Task: estimate the PBEsol result for diffusion of the Si self-interstitial along the (103)[010] symmetric tilt grain boundary in C11b MoSi2 (remark: not checked against measurements).
Answer: ΔE_seg (reference: same defect in bulk MoSi2, negative = segregation favored) -0.21 eV

Q: What does RPBE give for diffusion of the Mo self-interstitial along the coincidence interface of tetragonal MoSi2(110) with N-terminated wurtzite AlN(000-1) (coincidence-site match of 4:9 surface cells, θ = 0.1°, AlN strain -2.8%, -3.1%) (remark: the same calculation in r2SCAN missed its lab check; an idealized interface; the defect's lowest form includes an antisite, and might come apart)?
A: The ΔE_seg (reference: same defect in bulk MoSi2, negative = segregation favored) is -6.50 eV.